Computed values

At the rev-vdW-DF2 level, the dissociation of adsorbed Al(C2H5)2F into adsorbed Al(C2H5)2 and F on the Al/Ni-terminated NiAl(110) surface (remark: this method missed its lab check; the top lies below the separated reactants or products) shows an energy barrier for the surface reaction from the adsorbed initial state of 0.50 eV and a transition-state energy referenced to the vapor-phase reactant of -0.98 eV.